Computed values

Compound  Space group  System  Functional  Remark  Result
Cu$_3$Ni$_8$  C2/m  -  PBEsol  -  magnetic moment 0.35 μ_B/atom
Sn$_3$In$_5$Pt$_4$Rh$_2$  Pm  -  PBEsol  -  electronic density of states near the Fermi level (within about 0.4 eV) 0.461 states/eV per atom; mixing enthalpy with respect to R$\bar{3}$m RhPt$_2$Sn$_4$ and R$\bar{3}$m RhPt$_2$In$_4$ -2.563 meV atom⁻¹
PdNi5  P-6m2  (11-20) surface, 5.1 Å film  MACE-MPA-0 (machine-learned potential)  -  γ$_{surf}$ 2.06 J m-2
La$_2$MgSiO$_6$  I4/m  -  MACE-MPA-0 (machine-learned potential)  -  lowest zone-center optical phonon frequency (negative if imaginary) -59.98 cm-1
Al$_4$Cu$_2$Co(010) surface  Cm  4.1 Å thin film  LDA  -  calculated band gap 0.00 eV
Al7As4Sb3  Imm2  neutral Al-on-As antisite (site 2 of 2), 28-atom cell, from the pure elements  SOGGA  doubtful  formation enthalpy 3.30 eV
Rb2ZnP2Se6  P-1  Sb substituting for Se (site 5 of 6), 1 in 24  HISS  -  calculated HOMO-LUMO gap 1.662 eV; net spin magnetization integrated over the cell 1 μ_B; max. atomic spin moment m$_s$ 0.344 μ_B
Mg2Pb2Se3Te  P1  neutral Mg vacancy (next to 4 Se and 2 Te), 32-atom cell, from the pure elements  PET-OMat-S (machine-learned potential)  -  formation enthalpy 2.45 eV
RuCu8  I4/mmm  -  HSE06  -  electronic density of states near the Fermi level (within about 0.4 eV) 0.435 states/eV per atom
ordered Rb$_2$KAs$_{0.75}$P$_{0.25}$  Imm2  -  r2SCAN  -  mean atomic volume 40.1 Å³/atom
NbRhNi  Amm2  (100) surface, 13.5 Å film  LDA  doubtful: it includes the strain energy of another functional's geometry  γ$_{surf}$ 2.74 J m-2
ordered In$_{0.75}$Al$_{0.25}$P$_{0.625}$Sb$_{0.375}$  Pm  Ru atom occupying an In lattice site (RuIn) (site 5 of 6), 1 out of 12  HSE06  -  energy of substitution 1.77 eV
Cu$_3$PS$_2$Se$_2$  Pmn2$_1$  Bi atom occupying a Se lattice site (BiSe) (site 1 of 2), 1 out of 8  TASK  -  net spin magnetization integrated over the cell 0.995 μ_B; max. atomic spin moment m$_s$ 0.297 μ_B
TiVCN  R3m  neutral vacancy on the N sublattice (v$_{\mathrm{N}}$) (next to 3 Ti and 3 V), 32-atom cell, μ$_i$ = μ$_i$(pure element)  vdW-DF3-opt1  doubtful: it includes the strain energy of another functional's geometry  formation enthalpy 2.03 eV
CoIr$_2$Mn  P4/mmm  Fe atom occupying a Mn lattice site (FeMn), 1 out of 8  r2SCAN  doubtful  max. atomic spin moment m$_s$ 3.479 μ_B
AlCo$_5$(10$\bar{1}$0) surface  P$\bar{6}$2m  3.7 Å thin film  r2SCAN  -  magnetic moment 1.48 μ_B/atom
AuAgS$_2$  P2$_1$/c  Se atom occupying a S lattice site (SeS) (3-fold site), x_Se = 3.12%  PBE0  -  calculated max. energy gap near E$_F$ 1.874 eV; calculated HOMO-LUMO gap 1.874 eV
VZnGa2  I-4m2  (100) surface, 3.6 Å film  PBEsol  -  mean nearest-neighbour distance 2.555 Å; slab thickness d between the centres of the outermost atoms 2.259 Å; shortest interatomic distance 2.484 Å
NiFe$_5$B$_6$  Amm2  neutral vacancy on the Fe sublattice (VFe) (site 1 of 3), 36-atom cell, μ$_i$ = μ$_i$(pure element)  HSE06  doubtful: it includes the strain energy of another functional's geometry  formation enthalpy 1.31 eV
CoRhAs2  P21/m  (010) surface, 3.5 Å film  r2SCAN  doubtful  electronic density of states near the Fermi level (within about 0.2 eV) 0.605 states/eV per atom
Ga$_2$AuPt  -  slab model of the (110) surface, about 9 Å thick, orientation given in the ordered crystal's axes, with indium in place of the outermost gallium  HSEsol  -  calculated band gap 0.00 eV
vanadium disilicide (VSi$_2$)  P3$_2$12  Pb atom occupying a vanadium lattice site (Pb$_{\mathrm{V}}$), 1 out of 9  MS-PBEl  -  electronic density of states near the Fermi level (within about 0.4 eV) 0.423 states/eV per atom
yttrium nickel borocarbide (YNi$_2$B$_2$C)  I4/mmm  (100) surface, 7.0 Å thin film  PET-OMat-S (machine-learned potential)  -  γ$_{surf}$ 2.05 J m-2
PtCsF$_6$(11$\bar{2}$0) surface  R$\bar{3}$m  4.0 Å thin film  BLYP  -  E$_{vac}$ − E$_F$ 7.28 eV
Sc$_4$GeBiTe$_2$  P2/m  -  PET-MAD-S 1.6 (machine-learned potential)  -  ΔH$_f$ -1.17 eV per atom
Ca2Zn3Ga4Si  P-4m2  neutral Ga-on-Zn antisite (4-fold site), 30-atom cell, from the pure elements  GAM  doubtful: it includes the strain energy of another functional's geometry  formation enthalpy -0.19 eV
Sc2SiS  Cmcm  neutral Si interstitial, 32-atom cell  r2SCAN  -  electronic density of states near the Fermi level (within about 0.4 eV) 0.461 states/eV per atom
Zr3RuLiZn  I4/mmm  -  LDA (VWN)  doubtful: it includes the strain energy of another functional's geometry  mixing enthalpy with respect to P4/mmm Zr$_3$RuZn$_2$ and P4/mmm Zr$_3$RuLi$_2$ -41.06 meV atom⁻¹
CuHfGe$_2$  P4/nmm  Y atom occupying a Hf lattice site (YHf), 1 out of 8  r2SCAN  -  electronic density of states near the Fermi level (within about 0.4 eV) 0.366 states/eV per atom
Bi$_2$InTi$_5$  C2/c  neutral vacancy on the Bi sublattice (VBi), 32-atom cell, μ$_i$ = μ$_i$(pure element)  SevenNet-0 (machine-learned potential)  -  formation enthalpy 1.28 eV
HC$_2$N$_3$(110) surface  Cmc2$_1$  3.9 Å thin film  PBEsol  -  CBM depth below vacuum 3.89 eV
copper hydride (CuH)  P6$_3$mc  (11$\bar{2}$0) surface, 4.2 Å thin film  PBEsol  -  calculated direct gap E$_g$,dir 0.816 eV